1. Fe2 O5 Sr3 in #71: HSE06 (remark: doubtful) calculated band-gap energy 1.1 eV
2. In2AlP2Sb in P3m1: r²SCAN E_f -0.4 eV atom⁻¹
3. Cd1 Ni1 Si2 Y1 in #119, same cell size and shape as YNiZnSi2: MACE-MPA-0 (machine-learned potential) lowest Γ-point phonon frequency excluding acoustic modes (imaginary reported as negative) 108.2 cm-1
4. Cu1 La2 O6 Y1 in #10: AM05 (remark: doubtful: the cell and its end members may not have kept one structure) ΔH_mix relative to La3CuO6 (P2/m) and Y3CuO6 (P2/m) 40.33 meV atom⁻¹
5. KNaRbIrH6 in F-43m: GGA-PBEsol (remark: doubtful: two programs disagree under PBEsol) static dielectric constant 20
6. Al1 Ir1 Ta1 in #189: r²SCAN basal-plane resistivity due to electron-phonon scattering at room temperature 90.67 μΩ-cm, ρc (phonon-limited, 300 K) 52.66 μΩ-cm, electron-phonon interaction constant lambda 0.523, electron mean free path λ (300 K) 3.741 nm
7. Ag1 Al4 Cu1 in #156: PET-OMAD-S (machine-learned potential) E_f 0.0 eV atom⁻¹
8. Rb2ThAu2Te4 in C2/m: HSEsol calculated direct band gap 1.379 eV
9. rhombohedral LaAlO3 in R-3c, +1.6% biaxial strain in the (10-10) plane: r²SCAN (remark: without LO-TO splitting) ω_max(Γ) 745 cm-1
10. Mg3 S5 Se1 Zn3 in #156: LDA calculated band-gap energy 1.7 eV
11. Ca1 Ni1 P2 Pd1 in #119, +3.6% axial strain in the [001] direction: PET-OMat-S (machine-learned potential) lowest Γ-point phonon frequency excluding acoustic modes (imaginary reported as negative) 76.25 cm-1
12. Al2 As1 Ga2 Sb3 in #25: TPSS harmonic mean of the directional hole effective masses 0.108 mₑ, ΔH_mix relative to Ga4AsSb3 (Pmm2) and Al4AsSb3 (Pmm2) 4.486 meV atom⁻¹
13. Cu1 Fr5 O2 Te1 in #123: GGA-PBEsol Voigt–Reuss–Hill shear modulus 6.70 GPa, Young's modulus E in the Hill approximation 18.07 GPa, C11 34.40 GPa, C12 9.41 GPa, C13 14.19 GPa
14. Ag2CuAsSe4 in I-4: LDA V/N 23 Å³/atom
15. half-Heusler MgAuSn in #216: HISS D(E) averaged from about 0.2 eV below to about 0.2 eV above EF 0.293 states/eV per atom, mean Fermi velocity ⟨vF⟩ 11.94 10⁵ m/s
16. In2PAs in P21/m: PET-OMAD-S (machine-learned potential) E_f -0.1 eV atom⁻¹